Simulation summary

hexagonal Zr2RuC (zirconium ruthenium carbide) (P63/mmc, no. 194); MACE-MPA-0 (machine-learned potential); K0 148 GPa